Q: What does r2SCAN give for Zr₃Ta (space group Pmmn, orthorhombic)?
A: The resistivity times mean free path along worst axis is 13.9 ×10⁻¹⁶ Ω m².

Q: What does r2SCAN give for Y2NiRu (space group Fm-3m)?
A: The permittivity at 633 nm (ε1) is -2.6 and the permittivity at 633 nm (ε2) is 12.

Q: What does HSE06 give for TiRuIrIn (space group F4̄3m, cubic)?
A: The theoretical least direct gap is 0.27 eV, the theoretical band gap with spin-orbit coupling is 0.26 eV and the theoretical least direct gap with spin-orbit coupling is 0.31 eV.

Q: What does r2SCAN give for KAuH (space group C2/m, monoclinic)?
A: The r2SCAN gap without the coupling is 1.01 eV.